MgSnSe₂ in P4/mmm was studied in DFT-LDA (remark: doubtful: it includes the strain energy of another functional's geometry), where its energy relative to the composition-weighted average of SnSe and MgSe in their Fm3̄m forms equals 81.87 meV per atom.